Computed values

formula, symmetry, theory, DOS near E_F (about ±0.4 eV) [states/eV per atom], mixing enthalpy with respect to P-62m Ca3PdAl3Ge2 and P-62m Sr3PdAl3Ge2 [meV per atom]
SrCa2PdAl3Ge2, "Amm2, orthorhombic", LDA, 0.401, 6.236